Formula & Symmetry & Functional & Result & observed \\
\hline
C₁₄H₁₄N₈NiO₂ & P2₁/c & r²SCAN+rVV10 & b-axis hole effective mass 2.1 mₑ; mh* along c 2.3 mₑ & - \\
CrO₃ & C2/c & r²SCAN+rVV10 shifted to the HSE06 gap & refractive index n (λ → ∞) 2.16; ion-clamped dielectric constant 4.65; real part of the complex refractive index at 589 nm 2.27; zero-frequency electronic birefringence Δn(0) 0.139; birefringence at a wavelength of 589 nm 0.131; Abbe number (νd) 14 & CrO3 (Ama2): refractive index 1.722 (film, at 248 nm) \\
Cu₂RhIn & P4/mmm & r2SCAN meta-GGA & enthalpy of formation -0.19 eV per atom & - \\
La₂PdCu & Amm2 & r2SCAN meta-GGA & unscreened Drude plasma frequency ħω_p 3.90 eV; minimum unscreened plasma energy over polarizations 3.46 eV; energy of the lowest plasmon mode 11.09 eV; plasmonic quality factor −ε1/ε2 at 633 nm 0.27; opaque-surface solar absorptance α_sol 41 %; daylight transmission at 10 nm thickness 36 % & - \\